crystal, symmetry, case, theory, remark, result
GaAlP2, R3m, "(11-20) surface, 5.8 Å film", HSE06@PBE, -, CBM depth below vacuum 4.82 eV
pyrite-type nickel disulfide, #205, "(001)-oriented surface, 11.0 Å thin film", PBEsol, -, average nearest-neighbor distance 2.154 Å; slab thickness between the outermost nuclei 9.625 Å; shortest interatomic distance d_min 2.081 Å
ordered InP₀.₂As₀.₈, #160, -, r²SCAN+rVV10, doubtful: it includes the strain energy of another functional's geometry, E_f -0.35 eV/atom
MoW₂NbSe₈, #187, "neutral Nb_W center, supercell size: 36 atoms, reference: pure elements", r²SCAN+D3(BJ), -, ΔEf -1.09 eV
chalcopyrite beryllium silicon nitride, -, "(110)-oriented surface, 8.6 Å thin film", HSE06, -, computed band-gap energy 4.02 eV
PtCrTe₂, #164, "(112̄0)-oriented surface, 6.2 Å thin film", WC, doubtful: it includes the strain energy of another functional's geometry, surface energy per unit area 0.63 J m-2
TiAuCu2, P4/mmm, -, PBEsol, -, C33 210.7 GPa; C44 77.60 GPa; maximum atom-resolved spin moment 0.276 Bohr magnetons
ordered W₀.₂₅Mo₀.₇₅N, #187, "C_N center (next to 6 Mo), 1 of 16 replaced", LDA, -, lattice parameter a 2.828 Å; length of lattice vector c 11.29 Å; average of the 6 shortest interatomic distances from the doping site 2.141 Å; relative change in volume per atom 0.217 %
Ni₃Pd₂, #71, "(001)-oriented surface, 13.5 Å thin film", PBE, -, total magnetic moment per atom 0.57 Bohr magnetons per atom
gold(III) oxide, #43, "N_O center (2-fold site), with 8.33% nitrogen", PBE, -, cell spin magnetic moment 1 Bohr magnetons; maximum atom-resolved spin moment 0.583 Bohr magnetons
CoRh, #166, "(101̄0)-oriented surface, 6.1 Å thin film", r2SCAN, -, D(E) averaged from about 0.2 eV below to about 0.2 eV above EF 0.954 states/eV per atom; spin polarization near the Fermi level -50.34 %; maximum atom-resolved spin moment 2.247 Bohr magnetons
Al₂GaInSb₄, #8, "(010)-oriented surface, 11.0 Å thin film", PBEsol, -, E_vac − E_VBM 4.71 eV
Ir₃V, #221, "(111)-oriented surface, 6.6 Å thin film", PBE, -, D(E) averaged from about 0.2 eV below to about 0.2 eV above EF 0.996 states/eV per atom
NbTiN₂, #141, "(001)-oriented surface, 6.5 Å thin film", PBE, -, average nearest-neighbor distance 2.086 Å; slab thickness between the outermost nuclei 4.587 Å; shortest interatomic distance d_min 1.964 Å
SiGe₃N₄O₂, #1, "Se_N center (site 2 of 4), 1 of 12 replaced", LAK, -, computed widest band gap in the vicinity of the Fermi level 2.634 eV; computed highest occupied to lowest unoccupied eigenvalue gap 0.000 eV
MoWS₂Te₂, #156, "neutral W_Mo center (next to 6 S), supercell size: 36 atoms, reference: pure elements", PBE+D3(BJ), -, ΔEf 0.16 eV